PdKFr₂F₆ (space group I4/mmm, tetragonal) / r²SCAN / me* 40.00 m_e
CaYZn2 (space group P4/mmm) / r²SCAN / optical dielectric constant (real part, 633 nm) 0.58 / imaginary permittivity ε″ at 633 nm 12
In₅Ba (space group P6/mmm, hexagonal) / r²SCAN / formation energy from the elements -0.35 eV/atom
Y11Mg9Cu4 (space group Cmmm) / r²SCAN / average volume per atom 25.2 Å³/atom
Sr2MgZn3Ga4 (space group P-4m2) / r²SCAN / ε2^inter(3 eV) 13 / ε2^inter(5 eV) 4.5
ZnIr₂Sc₂ (space group C2/c, monoclinic) / r²SCAN / ε2^inter(3 eV) 17 / ε2^inter(5 eV) 9.0
Y5Ni (space group C2/m) / r²SCAN / first-neighbor distance r(Y–Ni) 2.80 angstrom / distance between nearest yttrium atoms 3.34 angstrom
PdMg₆Sb₂ (space group P-62m, hexagonal) / r²SCAN / shear elastic modulus 20.7 GPa / modulus of elasticity in tension 55.0 GPa / ν 0.33 / volumetric mass density 4.17 g/cc / bulk modulus 53.1 GPa / universal anisotropic index 0.11
MnZr₂Si₂ (space group P4/mbm, tetragonal) / r²SCAN / absolute value of the nuclear quadrupole coupling constant of manganese 5.54 MHz / highest-frequency Mn NQR line 1.66 MHz / Vzz(Si) -2.27 ×10²¹ V/m² / electric field gradient asymmetry η at the silicon nucleus 0.57
Sn₃Pt₂NiSc₃ (space group P-62m, hexagonal) / r²SCAN / average volume per atom 18.7 Å³/atom
AlCoY₃ (space group C2/m, monoclinic) / r²SCAN / average Bader volume of Y 20.0 Å^3 / average Bader volume of Co 28.9 Å^3 / average Bader volume of Al 35.4 Å^3
Li3CuNb4O12 (space group P1) / r²SCAN / me* (9° from [011]) 1.5 m_e / me* at 8° from a 3.0 m_e / me* (12° from [01−1]) 3.5 m_e
Sn₂CuRhLa (space group P2₁/m, monoclinic) / r²SCAN / formation energy from the elements -0.67 eV/atom
Al₂Co₂La₅ (space group Pbam, orthorhombic) / r²SCAN / average volume per atom 25.6 Å³/atom
Pu₄RbO₁₂ (space group P-1, triclinic) / r²SCAN+U / formation energy from the elements -2.58 eV/atom
PdY₃Si₃ (space group C2/m, monoclinic) / r²SCAN / mean ε2 over 800–2500 nm (interband only, no Drude term) 27
SnHfSe₄ (space group C2/m, monoclinic) / HSE / calculated electronic band gap 0.26 eV
PtNiLa₂P₂ (space group P-6m2, hexagonal) / r²SCAN / calculated band-gap energy (incl. SOC) 0.00 eV
AlZnCa₆ (space group I4/mmm, tetragonal) / r²SCAN / ε2^inter(3 eV) 4.6 / ε2^inter(5 eV) 2.8
AlFeMnTa (space group F-43m, cubic) / r²SCAN / formation energy from the elements -0.19 eV/atom
ZrF₄ (space group P2₁/c, monoclinic) / r²SCAN / shear elastic modulus 42.4 GPa / modulus of elasticity in tension 112 GPa / ν 0.32 / volumetric mass density 4.62 g/cc / bulk modulus 96.6 GPa / universal anisotropic index 2.4; vs measured: ZrF4 (C2/c): density = 4.5 g/cm³
YCuOS (space group P21) / r²SCAN shifted to the HSE06 gap / photon energy hν at the 1 per micron onset of direct absorption 3.41 eV / calculated offset of the absorption onset above the band gap 0.42 eV / photon energy hν at the 10 per micron onset of direct absorption 3.87 eV / absorption coefficient at 589 nm from direct transitions 0.00 per μm / photovoltaic efficiency limit of a 0.5 μm film from direct optical transitions 1.5 %
KNaI2 (space group R-3m) / r²SCAN+rVV10 / ΔE(VB1–VB2) 0.00 eV
InTiI4 (space group C2/m) / r²SCAN+U+rVV10 shifted to the HSE06 gap / refractive index along the b axis at 589 nm 2.45 / index of refraction at 589 nm along a principal axis tilted 15° from a 2.56 / refractive index at 31° from [001] at a wavelength of 589 nm 3.53